r2SCAN meta-GGA predicts that V2Co9Ni (P4/mmm) has a quadrupole coupling size (Ni) of 0.259 MHz and a highest NQR line (Ni) of 0.129 MHz. r2SCAN meta-GGA gives h-ZrRuAs a quadrupole coupling size (Ru) of 44.6 MHz and a highest NQR line (Ru) of 12.3 MHz. r2SCAN meta-GGA gives monoclinic intermetallic Pd₈CuIn₂ (C2/m) a quadrupole coupling size (In) of 91.9 MHz and a highest NQR line (In) of 15.0 MHz. r2SCAN meta-GGA predicts that orthorhombic zinc chromium tin sulfide ZnCrSnS₄ (Imma) has a quadrupole coupling size (Cr) of 2.32 MHz, a highest NQR line (Cr) of 1.34 MHz, a field gradient Vzz (Sn) of -1.74 ×10²¹ V/m² and a field gradient's asymmetry (Sn) of 0.34. r²SCAN+rVV10 predicts that triclinic CaICl₂ (P-1) has a quadrupole coupling size (I) of 2419 MHz and a highest NQR line (I) of 726 MHz. r2SCAN meta-GGA gives monoclinic magnesium palladium boride MgPd₃B (Cc) a quadrupole coupling size (B) of 0.598 MHz and a highest NQR line (B) of 0.306 MHz. r2SCAN meta-GGA gives orthorhombic magnesium gallium fluoride MgGaF₅ (C222₁) a quadrupole coupling size (Ga) of 24.6 MHz and a highest NQR line (Ga) of 12.4 MHz. r²SCAN+U predicts that tetragonal RbMoO(PO₄)Cl (P4/nmm) has a quadrupole coupling size (Mo) of 4.80 MHz, a highest NQR line (Mo) of 1.44 MHz, a field gradient Vzz (P) of 1.05 ×10²¹ V/m², a field gradient's asymmetry (P) of 0.01, a field gradient Vzz (Cl) of 4.41 ×10²¹ V/m² and a field gradient's asymmetry (Cl) of 0.00. r2SCAN meta-GGA predicts that CsCuScS3 (Cmcm) has a quadrupole coupling size (Cu) of 23.0 MHz, a highest NQR line (Cu) of 12.0 MHz, a field gradient Vzz (Sc) of 1.79 ×10²¹ V/m², a field gradient's asymmetry (Sc) of 0.39, a quadrupole coupling size (Sc) of 9.52 MHz and a highest NQR line (Sc) of 2.01 MHz. r2SCAN meta-GGA gives tetragonal intermetallic Mn₂CrGa (P4/mmm) a quadrupole coupling size (Cr) of 3.37 MHz, a highest NQR line (Cr) of 1.68 MHz, a field gradient Vzz (Ga) of 2.02 ×10²¹ V/m², a field gradient's asymmetry (Ga) of 0.00, a quadrupole coupling size (Ga) of 8.36 MHz and a highest NQR line (Ga) of 4.18 MHz. r2SCAN meta-GGA gives SrPd2Sn2 (C2/m) a quadrupole coupling size (Pd) of 89.7 MHz, a highest NQR line (Pd) of 24.3 MHz, a field gradient Vzz (Sn) of 15.0 ×10²¹ V/m² and a field gradient's asymmetry (Sn) of 0.03. r2SCAN meta-GGA predicts that orthorhombic intermetallic CsRbMgPb (Ama2) has a quadrupole coupling size (Rb) of 7.62 MHz, a highest NQR line (Rb) of 3.86 MHz, a field gradient Vzz (Mg) of -3.70 ×10²¹ V/m², a field gradient's asymmetry (Mg) of 0.13, a quadrupole coupling size (Mg) of 17.8 MHz and a highest NQR line (Mg) of 5.33 MHz.